Simulation summary

Task: estimate the r²SCAN + spin-orbit coupling result for YbB$_6$ [Pm$\bar{3}$m, cubic] (remark: The undoped crystal's own electrons and holes change the coefficient by 10 μV/K or more up to 10²¹ per cm³ at 300 K, up to 10²¹ at 600 K and up to 10²¹ at 900 K, and the second set's often at heavier doping and lower temperature too. Those values, of which some even have their sign reversed, hang on the gap, and on giving electrons and holes the same relaxation time. r2SCAN usually makes a gap too narrow; The holes are so heavy that they may hop rather than move in bands, which the calculation assumes).
Answer: undoped carriers of each sign (300 K) 7.4e+20 per cm³, undoped carriers of each sign (600 K) 1.6e+21 per cm³ and undoped carriers of each sign (900 K) 2.3e+21 per cm³

Q: What does HSE06 + spin-orbit coupling give for ordered Ga$_{0.5}$Al$_{0.5}$O [R$\bar{3}$m, rhombohedral]?
A: The undoped carriers of each sign (300 K) is 2.1e+18 per cm³, the undoped carriers of each sign (600 K) is 1.4e+19 per cm³ and the undoped carriers of each sign (900 K) is 3.3e+19 per cm³.

Task: estimate the HSE06 + spin-orbit coupling result for Ge$_3$Se$_2$S [C2/m, monoclinic].
Answer: undoped carriers of each sign (300 K) 5.4e+16 per cm³, undoped carriers of each sign (600 K) 1.3e+18 per cm³ and undoped carriers of each sign (900 K) 5.7e+18 per cm³

Q: What does HSE06 + spin-orbit coupling give for CaYCuSe$_3$ [Cmcm, orthorhombic]?
A: The undoped carriers of each sign (900 K) is 1.2e+15 per cm³.

Task: estimate the HSE06 + spin-orbit coupling result for Bi$_3$InTe$_6$ [R3m, rhombohedral].
Answer: undoped carriers of each sign (300 K) 2.7e+18 per cm³, undoped carriers of each sign (600 K) 9.5e+18 per cm³ and undoped carriers of each sign (900 K) 2.4e+19 per cm³

Task: estimate the r²SCAN + spin-orbit coupling result for Ag2GeO3 [P212121] (remark: The undoped crystal's own electrons and holes change the coefficient by 10 μV/K or more up to 10¹⁹ per cm³ at 600 K and up to 10²⁰ at 900 K, and the second set's often at heavier doping and lower temperature too. Those values, of which some even have their sign reversed, hang on the gap, and on giving electrons and holes the same relaxation time. r2SCAN usually makes a gap too narrow. HSE06 gives these bands a gap of 1.29 eV).
Answer: undoped carriers of each sign (300 K) 1.1e+16 per cm³, undoped carriers of each sign (600 K) 2e+18 per cm³ and undoped carriers of each sign (900 K) 1.5e+19 per cm³

Task: estimate the HSE06 + spin-orbit coupling result for Bi4Te3Se3 [R3m].
Answer: undoped carriers of each sign (300 K) 4.9e+17 per cm³, undoped carriers of each sign (600 K) 6.7e+18 per cm³ and undoped carriers of each sign (900 K) 2.1e+19 per cm³

Task: estimate the r²SCAN + spin-orbit coupling result for TeSe$_2$ [P$\bar{3}$m1, trigonal] (remark: The undoped crystal's own electrons and holes change the coefficient by 10 μV/K or more up to 10¹⁹ per cm³ at 300 K, up to 10²⁰ at 600 K and up to 10²⁰ at 900 K, and the second set's often at heavier doping and lower temperature too. Those values hang on the gap, and on giving electrons and holes the same relaxation time. r2SCAN usually makes a gap too narrow. HSE06 gives these bands a gap of 0.15 eV).
Answer: undoped carriers of each sign (300 K) 1.1e+18 per cm³, undoped carriers of each sign (600 K) 7.6e+18 per cm³ and undoped carriers of each sign (900 K) 2.5e+19 per cm³

Task: estimate the HSE06 + spin-orbit coupling result for GeSe$_2$ [Ibam, orthorhombic].
Answer: undoped carriers of each sign (900 K) 1.7e+15 per cm³

Q: What does HSE06 + spin-orbit coupling give for Ag$_2$Te [P2$_1$2$_1$2$_1$, orthorhombic]?
A: The undoped carriers of each sign (300 K) is 1e+19 per cm³, the undoped carriers of each sign (600 K) is 1.4e+19 per cm³ and the undoped carriers of each sign (900 K) is 2.1e+19 per cm³.

Task: estimate the r²SCAN + spin-orbit coupling result for 3R-MoS$_2$ (remark: The undoped crystal's own electrons and holes change the coefficient by 10 μV/K or more up to 10¹⁸ per cm³ at 900 K, and the second set's often at heavier doping and lower temperature too. Those values hang on the gap, and on giving electrons and holes the same relaxation time. r2SCAN usually makes a gap too narrow. HSE06 gives these bands a gap of 1.41 eV).
Answer: undoped carriers of each sign (600 K) 8.1e+15 per cm³ and undoped carriers of each sign (900 K) 4.1e+17 per cm³

Task: estimate the r²SCAN + spin-orbit coupling result for ordered Ba$_{0.5}$Sr$_{1.5}$Si [Pmc2$_1$, orthorhombic] (remark: The undoped crystal's own electrons and holes change the coefficient by 10 μV/K or more up to 10¹⁹ per cm³ at 600 K and up to 10²⁰ at 900 K, and the second set's often at heavier doping and lower temperature too. Those values, of which some even have their sign reversed, hang on the gap, and on giving electrons and holes the same relaxation time. r2SCAN usually makes a gap too narrow. HSE06 gives these bands a gap of 0.56 eV).
Answer: undoped carriers of each sign (300 K) 8.4e+15 per cm³, undoped carriers of each sign (600 K) 8.5e+17 per cm³ and undoped carriers of each sign (900 K) 6.8e+18 per cm³

Q: What does r²SCAN + spin-orbit coupling give for Pd$_3$TlH [Pm$\bar{3}$m, cubic] (remark: The undoped crystal's own electrons and holes change the coefficient by 10 μV/K or more up to 10²¹ per cm³ at 300 K, up to 10²¹ at 600 K and up to 10²¹ at 900 K, and the second set's often at heavier doping and lower temperature too. Those values hang on the overlap, and on giving electrons and holes the same relaxation time. r2SCAN can close a real gap. HSE06 gives these bands no gap)?
A: The undoped carriers of each sign (300 K) is 8.5e+20 per cm³, the undoped carriers of each sign (600 K) is 8.8e+20 per cm³ and the undoped carriers of each sign (900 K) is 9.2e+20 per cm³.

Q: What does HSE06 + spin-orbit coupling give for Mg3Nb6O11 [P-3m1]?
A: The undoped carriers of each sign (600 K) is 3.2e+15 per cm³ and the undoped carriers of each sign (900 K) is 3.1e+17 per cm³.

Task: estimate the HSE06 + spin-orbit coupling result for Ca2GaGeP [P21/m].
Answer: undoped carriers of each sign (300 K) 2.3e+16 per cm³, undoped carriers of each sign (600 K) 1.9e+18 per cm³ and undoped carriers of each sign (900 K) 1.1e+19 per cm³

Q: What does r²SCAN + spin-orbit coupling give for Au2SbS2 [C2/m] (remark: The undoped crystal's own electrons and holes change the coefficient by 10 μV/K or more up to 10¹⁸ per cm³ at 600 K and up to 10¹⁹ at 900 K, and the second set's often at heavier doping and lower temperature too. Those values, of which some even have their sign reversed, hang on the gap, and on giving electrons and holes the same relaxation time. r2SCAN usually makes a gap too narrow. HSE06 gives these bands a gap of 1.18 eV)?
A: The undoped carriers of each sign (600 K) is 9.2e+16 per cm³ and the undoped carriers of each sign (900 K) is 1.9e+18 per cm³.

Task: estimate the HSE06 + spin-orbit coupling result for Pt3In7 [Im-3m].
Answer: undoped carriers of each sign (300 K) 2.1e+21 per cm³, undoped carriers of each sign (600 K) 2.1e+21 per cm³ and undoped carriers of each sign (900 K) 2.1e+21 per cm³

Q: What does HSE06 + spin-orbit coupling give for CuHg$_2$AlSe$_4$ [I$\bar{4}$, tetragonal]?
A: The undoped carriers of each sign (600 K) is 5.1e+15 per cm³ and the undoped carriers of each sign (900 K) is 1.5e+17 per cm³.

Task: estimate the r²SCAN + spin-orbit coupling result for Ag$_2$HgSnSe$_3$S [Cm, monoclinic] (remark: The undoped crystal's own electrons and holes change the coefficient by 10 μV/K or more up to 10¹⁸ per cm³ at 300 K, up to 10¹⁹ at 600 K and up to 10²⁰ at 900 K, and the second set's often at heavier doping and lower temperature too. Those values, of which some even have their sign reversed, hang on the gap, and on giving electrons and holes the same relaxation time. r2SCAN usually makes a gap too narrow. HSE06 gives these bands a gap of 0.57 eV).
Answer: undoped carriers of each sign (300 K) 3e+17 per cm³, undoped carriers of each sign (600 K) 3.3e+18 per cm³ and undoped carriers of each sign (900 K) 1.1e+19 per cm³

Task: estimate the HSE06 + spin-orbit coupling result for orthorhombic PdS$_2$.
Answer: undoped carriers of each sign (600 K) 2.9e+16 per cm³ and undoped carriers of each sign (900 K) 8.9e+17 per cm³

Q: What does r²SCAN + spin-orbit coupling give for Zr$_2$Ni$_2$AlSb [I$\bar{4}$2d, tetragonal] (remark: The undoped crystal's own electrons and holes change the coefficient by 10 μV/K or more up to 10¹⁹ per cm³ at 600 K and up to 10²⁰ at 900 K, and the second set's often at heavier doping and lower temperature too. Those values, of which some even have their sign reversed, hang on the gap, and on giving electrons and holes the same relaxation time. HSE06 gives these bands a gap of 0.71 eV)?
A: The undoped carriers of each sign (600 K) is 5.5e+17 per cm³ and the undoped carriers of each sign (900 K) is 1e+19 per cm³.

Task: estimate the HSE06 + spin-orbit coupling result for In$_2$GeS$_4$ [Pnma, orthorhombic].
Answer: undoped carriers of each sign (900 K) 1.5e+16 per cm³

Task: estimate the HSE06 + spin-orbit coupling result for HfS2 [R-3m].
Answer: undoped carriers of each sign (900 K) 4.1e+15 per cm³

Q: What does r²SCAN + spin-orbit coupling give for Sc$_2$Ir$_5$SiB$_2$ [P4/mbm, tetragonal] (remark: The undoped crystal's own electrons and holes change the coefficient by 10 μV/K or more up to 10²¹ per cm³ at 300 K, up to 10²¹ at 600 K and up to 10²¹ at 900 K, and the second set's often at heavier doping and lower temperature too. Those values, of which some even have their sign reversed, hang on the overlap, and on giving electrons and holes the same relaxation time. r2SCAN can close a real gap. HSE06 gives these bands no gap)?
A: The undoped carriers of each sign (300 K) is 4.6e+21 per cm³, the undoped carriers of each sign (600 K) is 4.6e+21 per cm³ and the undoped carriers of each sign (900 K) is 4.6e+21 per cm³.

Task: estimate the HSE06 + spin-orbit coupling result for BaAg$_2$GeSeS$_3$ [Cm, monoclinic].
Answer: undoped carriers of each sign (900 K) 2.7e+15 per cm³

Task: estimate the r²SCAN + spin-orbit coupling result for AuRhS$_2$ [R$\bar{3}$m, rhombohedral] (remark: The undoped crystal's own electrons and holes change the coefficient by 10 μV/K or more up to 10¹⁸ per cm³ at 600 K and up to 10¹⁹ at 900 K, and the second set's often at heavier doping and lower temperature too. Those values, of which some even have their sign reversed, hang on the gap, and on giving electrons and holes the same relaxation time. r2SCAN usually makes a gap too narrow. HSE06 gives these bands a gap of 1.53 eV).
Answer: undoped carriers of each sign (600 K) 5.5e+16 per cm³ and undoped carriers of each sign (900 K) 1.6e+18 per cm³

Task: estimate the r²SCAN + spin-orbit coupling result for AgZn$_2$InS$_4$ [I$\bar{4}$2m, tetragonal].
Answer: undoped carriers of each sign (900 K) 4.6e+15 per cm³

Task: estimate the HSE06 + spin-orbit coupling result for La$_5$YN$_6$ [C2/m, monoclinic].
Answer: undoped carriers of each sign (600 K) 6.9e+16 per cm³ and undoped carriers of each sign (900 K) 1.6e+18 per cm³

Q: What does HSE06 + spin-orbit coupling give for Sr$_2$ZnSbP [Cmc2$_1$, orthorhombic]?
A: The undoped carriers of each sign (300 K) is 5.9e+13 per cm³, the undoped carriers of each sign (600 K) is 7.3e+16 per cm³ and the undoped carriers of each sign (900 K) is 1e+18 per cm³.

Q: What does HSE06 + spin-orbit coupling give for SrPtGe3 [I4mm]?
A: The undoped carriers of each sign (300 K) is 3.2e+21 per cm³, the undoped carriers of each sign (600 K) is 3.3e+21 per cm³ and the undoped carriers of each sign (900 K) is 3.3e+21 per cm³.

Q: What does r²SCAN + spin-orbit coupling give for Ba2Si [Pnma] (remark: The undoped crystal's own electrons and holes change the coefficient by 10 μV/K or more up to 10¹⁸ per cm³ at 300 K, up to 10¹⁹ at 600 K and up to 10²⁰ at 900 K, and the second set's often at heavier doping and lower temperature too. Those values, of which some even have their sign reversed, hang on the gap, and on giving electrons and holes the same relaxation time. r2SCAN usually makes a gap too narrow. HSE06 gives these bands a gap of 0.32 eV)?
A: The undoped carriers of each sign (300 K) is 3.6e+17 per cm³, the undoped carriers of each sign (600 K) is 5.6e+18 per cm³ and the undoped carriers of each sign (900 K) is 2.4e+19 per cm³.

Task: estimate the r²SCAN + spin-orbit coupling result for IrSb2 [P21/c] (remark: The undoped crystal's own electrons and holes change the coefficient by 10 μV/K or more up to 10¹⁸ per cm³ at 600 K and up to 10¹⁹ at 900 K, and the second set's often at heavier doping and lower temperature too. Those values hang on the gap, and on giving electrons and holes the same relaxation time. HSE06 gives these bands a gap of 0.81 eV).
Answer: undoped carriers of each sign (300 K) 5.5e+14 per cm³, undoped carriers of each sign (600 K) 5.8e+17 per cm³ and undoped carriers of each sign (900 K) 8.1e+18 per cm³